compound & space group & method & formation energy [eV per atom] \\
\hline
HgF2·H2O & P21/c, monoclinic & DFT (r2SCAN) & -1.3 \\
Mn2GeS4 & I-4, tetragonal & DFT (r2SCAN) & -0.8 \\
magnesium indium telluride & I-4, tetragonal & r2SCAN+rVV10 & -0.6 \\
Ta3Pt & P4/nmm & revTPSS & -0.3 \\
ScCoGe & P-62m, hexagonal & DFT (r2SCAN) & -0.7 \\
Nb5Sb4 & I4/m, tetragonal & DFT (r2SCAN) & -0.4 \\
TiRu8Si7 & Pm-3m, cubic & revTPSS & -0.8 \\
protactinium(V) oxybromide & C2/m, monoclinic & r2SCAN+rVV10 & -2.3 \\
La16Ni8O33 & I-4, tetragonal & DFT (r2SCAN) & -2.9 \\
Be2Si2SbAs3 & P1 & DFT (r2SCAN) & -0.2 \\
NiPtBi2 & P-3m1 & r2SCAN+rVV10 & -0.1 \\
Na14Li & P42/mnm, tetragonal & DFT (r2SCAN) & 0.0 \\
Mo2Au2CO2 & R-3m & DFT (r2SCAN) & -0.8 \\
Mn4Fe8Ru2Si4Bi5 & Cmmm, orthorhombic & DFT (r2SCAN) & 0.0 \\
BaPbI & R-3m, rhombohedral & vdW-DF3-opt2 & -1.1 \\
Sr2RuO4 & Pbam & DFT (r2SCAN) & -2.3 \\